formula & space group & case & method & work function [eV] \\
\hline
(010)-oriented orthorhombic RuAl$_{2}$ surface & Fddd & film thickness 8.0 Å & LDA & 4.95 \\